We ran HSE06 on r2SCAN geometries on an O atom (bonded to 2 In, 1 Ga and 1 Zn; 2.36 Å from the defect) at an O vacancy holding one H (charge -1; as H on metal; the missing O was bonded to 2 In and 1 Ga; nearest metals Ga at 1.7 Å, In at 1.8 Å, In at 2.2 Å, Ga at 3.3 Å and Zn at 3.5 Å) in InGaZnO4 quenched into the amorphous state at 3 K ps⁻¹ (remark: such values missed their lab check; a learned potential made the glass; it may ionize in a larger cell; metals trap two of the electrons, and in HSE06 such forms are almost never as stable as charge +1) and found that its oxygen-17 quadrupolar coupling C_Q is 2.08 MHz.